[GGA-PBEsol] Mn2FePtNi8 (space group Cm), (100) biaxial strain, ε = +1.6%: magnetic moment per atom = 1.22 μB/atom
[EV93] TiRhCoTl (space group F-43m): magnetic moment per atom = 0.27 μB/atom
[TM] TaCo4Au (space group F-43m) (remark: doubtful): magnetic moment per atom = 0.73 μB/atom
[r²SCAN+rVV10] ZnCdMnNbO6 (space group P1), alternating spin-up and spin-down (010) planes: magnetic moment per atom = 0.00 μB/atom
[r²SCAN] TiMn2Fe5 (space group I4/mmm) (remark: doubtful): magnetic moment per atom = 2.37 μB/atom
[r²SCAN] SrCoPdO6 (space group P-31m), -2% uniaxial strain along [0001] (remark: doubtful: a missing or small moment may come from starting with too little spin, or none): magnetic moment per atom = 0.22 μB/atom
[rMS-RPBEl] NaAgBaMnV2O8 (space group P3m1): magnetic moment per atom = 0.36 μB/atom
[optB86b-vdW] Ti3Si (space group Fm-3m): magnetic moment per atom = 0.35 μB/atom